Calculated properties

Q: What does HSE give for Tl2GeCl4 in I4/mmm, No. 139?
A: The theoretical least direct gap is 1.95 eV, the theoretical band gap with spin-orbit coupling is 1.87 eV and the theoretical least direct gap with spin-orbit coupling is 1.87 eV.